| crystal | symmetry | theory | gravimetric O2 uptake in the first step [%] |
|---|---|---|---|
| SbAsS3 | Pnn2 | r2SCAN+rVV10 | 13.7 |